## Be2B3 (space group R-3m)
GGA-PBE results
B_0: 187 GPa

## Ca₂Y₂SiS₃ (space group Pmmn)
r²SCAN results
B_0: 66 GPa

## CaPd₂Zn₃ (space group P6/mmm)
r²SCAN results
B_0: 97 GPa

## SrCaS₂ (space group P4/mmm)
r2SCAN+rVV10 results
B_0: 58 GPa

## TiVP (space group P6̄2m)
r²SCAN results
B_0: 179 GPa

## WB3P5 (space group P63mc)
r²SCAN results
B_0: 164 GPa

## Rb₂PtTe₂ (space group Immm)
r2SCAN+rVV10 results
B_0: 27 GPa

## Fe3Al2Cr3O12 (space group R3)
r²SCAN results
B_0: 232 GPa

## Ti₃B₂S₂ (space group P6̄m2)
GGA-PBE results
B_0: 179 GPa

## IrPS (space group P2₁3)
GGA-PBE results
B_0: 191 GPa

## cobalt(III) oxide hydroxide (space group Cmc2₁), treated as non-magnetic
r2SCAN+U results
B_0: 119 GPa

## KAl₂PS₆ (space group I4cm)
r²SCAN results
B_0: 14 GPa